Computed values

crystal, case, method, remark, nuclear stopping cross section (at 120 eV) [eV Å²], nuclear stopping cross section (at 361 eV) [eV Å²], nuclear stopping cross section (at 1203 eV) [eV Å²], nuclear stopping cross section (at 3608 eV) [eV Å²]
an isolated pair of neutral Ar and Au atoms, "lowest electronic state found, classical scattering by the repulsive part of the potential, Ar striking Au at rest, by laboratory energy", scalar-relativistic r2SCAN, not checked against measurements, 147, 274, 504, 781